Computed values

adsorbed H on I-precovered (8.2 nm⁻²) Si-terminated RhSi(011) of MnP type (cell axes ordered b < a < c), 1.58 nm² cell
functional: rev-vdW-DF2
shortest bond from adsorbate H to surface Rh: 1.59 Å